Simulation summary

According to r2SCAN on r2SCAN+rVV10 geometries, a surface Mo atom (bonded to 10 Mo, and to Br of the adsorbate; level with the adsorbate-free surface's top heavy atom; one of 6 alike) beside intact adsorbed TiBr4 on adsorbate-free Mo (110) facet (0.89 nm⁻² coverage) (remark: partly dissociated, with a bond stretched by over 18%; at best metastable, as a reacted form is lower) has a Bader atomic charge q(Mo) in the electronic ground state of 0.06 e, a QTAIM charge of Mo in the presence of the core hole, including the hole's charge of -0.36 e and a full span of initial-state Mo 3d5/2 XPS shifts within the set of like atoms (highest − lowest) of 0.06 eV.